formula & system & functional & remark & number of the slab's bonds left broken (between the atoms that remain, after relaxing) & number of new bonds in the slab (between the atoms that remain, after relaxing) \\
\hline
half-monolayer O on Mo(110), (2×1) structure with O in threefold-coordinated hollow sites & one impact of a neutral 50 eV Ar atom, incident at 75° from the normal, on a line that passes 1.77 Å from O 1.1 Å above the top and 0.94 Å from O 1.1 Å above the top, slab at 0 K & r2SCAN molecular dynamics & not checked against measurements; one trajectory, not a mean & 2 & 2 \\
initially bare TiN(100), after adding 8.4 O per nm² & one impact of a neutral 25 eV Ar atom, incident along the normal, aimed at a point 0.1 Å from the highest Ti atom, on a line that passes 0.10 Å from Ti at the top and 1.90 Å from O 0.2 Å above the top, slab at 0 K & r2SCAN molecular dynamics & not checked against measurements; one trajectory, not a mean & 2 & 1 \\
F-modified Si(100) (13.5 F nm⁻² added to the bare p(2×2) buckled-dimer reconstruction) & one impact of a neutral 75 eV Ar atom, normal incidence, aim point 0.1 Å from the highest-lying Si, line–atom distances 1.30 Å (F, 0.8 Å above top) and 1.50 Å (F, 0.6 Å above top), 0 K slab & RPBE molecular dynamics & not checked against measurements; one trajectory, not a mean & 5 & 9 \\